| crystal | space group | functional | remark | highest-frequency Γ mode without LO–TO splitting [cm-1] |
|---|---|---|---|---|
| Cs2Sn2Cl3Br3 | P-4m2 | MACE-MPA-0+D3(BJ) (machine-learned potential) | without LO-TO splitting | 225 |
| MnCuCoNi₅ | Pmmm | SevenNet-0 (machine-learned potential) | without LO-TO splitting | 260 |